Computed values

Task: estimate the DFT (PBEsol) result for InTlAsBr [Fmmm] (+2% biaxial strain in (100), no Poisson relaxation).
Answer: nearest-neighbor distance averaged over all atoms 2.862 Å, shortest As nearest-neighbour distance 2.648 Å and maximum distance from As to its first-shell neighbors 2.648 Å

Q: What does DFT (PBEsol) give for the rubidium lanthanum tin oxide RbLaSn2O6 [I-42m] (in the unit cell of KLaSn2O6)?
A: The calculated lowest direct bandgap is 1.688 eV.

Task: estimate the bond-order (force field) result for Cd3SeTe2 [P3m1] (uniaxial strain ∥ [1-100]: +0.5%).
Answer: strain energy 0.116 meV per atom and stress along the uniaxial loading direction (positive for tension) 0.238 GPa

Q: What does HSE06 hybrid DFT give for an atomically thin sheet of indium telluride InTe?
A: The IP is 5.86 eV.

Task: estimate the MACE-MPA-0 (machine-learned potential) result for In4PN3 [P-43m].
Answer: mean atomic volume 18.0 Å3/atom

Task: estimate the DFT (PBEsol) result for Ti2IrCo2Al intermetallic [Amm2] (+1.5% biaxial strain in (100), no Poisson relaxation).
Answer: nearest-neighbor distance averaged over all atoms 2.540 Å, shortest Al nearest-neighbour distance 2.588 Å and maximum distance from Al to its first-shell neighbors 2.820 Å

Q: What does MS2 give for SnSiGe2O8 [P-1] (+1% biaxial strain in (001), no Poisson relaxation)?
A: The average electron effective mass is 0.24 m0.

Q: What does GFN1-xTB (tight binding) give for the copper mercury chloride Cu2HgCl4 [I-42m] (remark: doubtful: it relaxed to a cell whose proportions differ from the given one's by over 8%)?
A: The hole effective mass (harmonic mean over directions) is 4.973 m0, the modulus of rigidity (Hill average) is 6.76 GPa, the isotropic Young's modulus in the Voigt–Reuss–Hill (VRH) scheme is 17.89 GPa, the C11 is 20.90 GPa and the C12 is 13.44 GPa.

Q: What does DFT (PBE) give for HfSiC2 [Cm]?
A: The calculated band gap E_g is 0.84 eV.

Task: estimate the DFT (PBEsol) result for ordered In0.6Sc0.4N [R-3m].
Answer: lowest ω_opt(Γ) (< 0 if imaginary) 77.33 1/cm

Task: estimate the DFT (PBEsol) result for Al2NP [P3m1] (+2.4% equibiaxial strain in (0001)).
Answer: lowest ω_opt(Γ) (< 0 if imaginary) 146.2 1/cm

Q: What does SevenNet-l3i5 (machine-learned potential) give for Ti2Hf2CN3 [R-3m]?
A: The mean atomic volume is 10.9 Å3/atom.